Calculations on a (110)-oriented surface of zincblende cadmium monoxide (5.4 Å film) with PBE+D3 (remark: doubtful: it includes the strain energy of another functional's geometry) yield a surface energy of 1.0 J/m^2. Experimentally, CdO (Fm-3m) has a mean surface energy of 0.5 J/m² (rough surface enthalpy from heat of dissolution of powder, heat of solution calorimetry).
Calculations on a (112̄0)-oriented surface of SnGeSTe in R3m, rhombohedral (4.1 Å film) with PBE yield an ionization energy of 4.8 eV.